1. reaction of the F2Si moiety of H-capped cyclo-Si3O3 with HF: CCSD(T) at the basis limit energy barrier 1.002 eV, reaction energy -0.463 eV